NH3 on unpassivated NiAl(110) (coverage 1.08 × 10¹⁴ cm⁻², molecular state) was studied in rev-vdW-DF2, where its shortest adsorbate–surface N–Al distance equals 2.09 angstrom.